When a free-standing 2.94 nm thick (110) film of MoSi2 [I4/mmm] (13 atomic layers, with 5.6 N atoms/nm² adsorbed in an ordered layer on the top face, 300 K, current along [1-10]) is calculated with RPBE on rescaled r2SCAN geometries (remark: not checked against measurements), the ballistic electrical conductance per unit transverse length is 6.15 G₀/nm, the ballistic electrical conductance divided by cross-section area is 0.160 ×10¹⁵ S/m², the bulk-normalized ballistic conductance per area is 1.39, the conductivity relative to bulk at the same constant relaxation time is 0.853 and the ballistic conductance ratio G/G$_{clean}$ (same crystallographic direction) is 0.736.

We ran LC-ωPBE-D3(BJ)/SMD//B3LYP-D4 on OH⁻-induced Si–Si cleavage of Si(SiH$_3$)$_2$(OH)-SiH$_3$ in water (cluster model for Si) (4 additional explicit water molecules, 1 M etchant, associative mechanism) (remark: this method missed its lab check) and found that its relative free energy of the product complex (PC) at 25 °C, with the sum of the isolated reactants set to zero is -90.4 kJ/mol.

We ran r2SCAN+rVV10 with HSE06 band edges on an Er substitutional on Mo in 2H-MoSe$_2$ (μ_Er = 0 eV and μ_Mo = 0 eV, referenced to the elements) (remark: the guest's 4f shell is frozen; not checked against measurements) and found that its formation energy at the VBM for charge state +1 is 0.22 eV, its formation energy at the VBM for charge state 0 is 0.10 eV, its formation energy at the VBM for charge state -1 is 0.44 eV, its formation energy at the VBM for charge state -2 is 1.21 eV, its formation energy at the VBM for charge state -3 is 2.47 eV and its defect formation energy with E$_F$ halfway between the VBM and CBM is -0.26 eV.

When the reaction cyclo[C(CH$_3$)(SiCl$_2$)CHCHCHCH]* → cyclo[C(CH$_3$)(SiCl)CHCHCHCH]* + Cl* on Si-terminated ZrSi$_2$(021) (axes c < a < b) is calculated with r2SCAN+rVV10//rev-vdW-DF2 (remark: the same calculation in rev-vdW-DF2 missed its lab check), the E$_{TS}$ − E$_{IS}$, with the adsorbed reactant as initial state is 0.51 eV.

We ran DD-PBE0 on HSE06 geometries on an Ag substitutional on Si in 4H-CSi [No. 186] (4H polytype, charge -1, spin 1, on the hexagonal site of Si, about C3v symmetry, nucleus: Ag with 4 C at 2.13 to 2.15 Å, part of the defect, 2.14 Å from the atom with the most spin) and found that its atomic spin population (Voronoi partitioning) is 0.349 electrons.

We ran optB86b-vdW on r2SCAN geometries on Ni at an interstitial site in molybdenum phosphide MoP [No. 187] (remark: not checked against measurements) and found that its solution energy of Ni relative to bulk Ni is 2.09 eV.

We ran RPBE on a stepped W(110) surface with a single Nb adatom at a close-packed step (remark: the same calculation in r2SCAN+rVV10 missed its lab check on barriers) and found that its energy barrier for adatom hops across the upper terrace is 0.647 eV, its E$_d$ for hopping along the lower side of the step edge is 0.681 eV, its activation energy for hopping down over the step edge, starting at the upper edge is 1.813 eV, its E$_{ES}$ (hopping), descent saddle relative to terrace saddle is 1.619 eV, its activation energy for step descent via the exchange mechanism, starting at the upper edge is 1.356 eV and its saddle-point energy for step descent by exchange relative to the terrace-diffusion saddle point is 1.162 eV.

When the reactant complex (RC) for AlH(CH$_3$)$_2$ + (CH$_3$)$_3$CNH$_2$ → Al((CH$_3$)$_3$CNH)(CH$_3$)$_2$ + H$_2$ (protolysis, gas phase) (multiplicity = 1) is calculated with ωB97M-V//ωB97X-D3(BJ) (remark: not checked against measurements), the enthalpy minus the summed enthalpies of the isolated reactants, all at 298 K is -116.0 kJ/mol.

When a Li substitutional on Ga next to a N substitutional on O in monoclinic Ga$_2$O$_3$ (charge +1, at a 3-fold site of O and a 4-fold site of Ga, C1 symmetry, atom: the defect's N, with 1 O, 1 Ga and 1 Li as neighbours) is calculated with DFT (r2SCAN), the highest single-atom vibrational wavenumber with all other atoms frozen is 994 cm⁻¹, the single-atom vibrational frequency along the axis of intermediate stiffness with all other atoms frozen is 357 cm⁻¹ and the lowest vibrational wavenumber from the single-atom partial Hessian (all other atoms frozen) is 253 cm⁻¹.

We ran PBE0-D3(BJ)/SMD//B3LYP-D4 on aqueous-phase scission of the zirconium–oxygen bond in Zr(OH)F$_2$-OZr(OH)$_3$ (a molecular model for ZrO$_2$) by the HF$_2$⁻ ion (3 additional explicit waters, etchant concentration 1 mol/L, via initial coordination of the entering group to the metal) (remark: this method missed its lab check; the change with temperature is unreliable; the metal has fewer neighbors than in many solids, so may react far more easily than its film; the metal may hold too few waters; ωB97M-V's barriers on metals are below measured ones; forms with a further bridge, which can be much lower, were left out) and found that its common logarithm of the transition-state theory (TST) rate per bond per second in 1 molar etchant at 80 °C is 6.0.

We ran HSE06-D3(BJ)//r2SCAN+rVV10 on the reaction O-Si(SiCl3)Cl2* + H2O + NH3 → O-Si(SiCl3)Cl(OH)* + NH3·HCl (co-reactant's ligand exchange; following O-H* + Si2Cl6 → O-Si(SiCl3)Cl2* + HCl; the grafted Si is bonded to one O of the surface; SiCl3 = trichlorosilyl) on α-cristobalite SiO$_2$(101) slab with 4.9 single Si–OH groups per square nanometer of surface (slab area 1.63 nm² per cell) (remark: r2SCAN+rVV10 missed its lab check on barriers) and found that its activation energy E$_a$ measured from the adsorbed state is 0.23 eV, its transition-state energy relative to the separated reactants is -1.04 eV and its reverse barrier from the adsorbed products is 1.17 eV.

When a single interstitial Sb atom in a-Al$_2$O$_3$ (charge state +1, E$_F$ at midgap, averaged over the lowest-energy site of each cell) is calculated with HSE06 on r2SCAN geometries (remark: not checked against measurements; a learned potential made the glass), the insertion energy relative to an isolated Sb atom is 0.06 eV.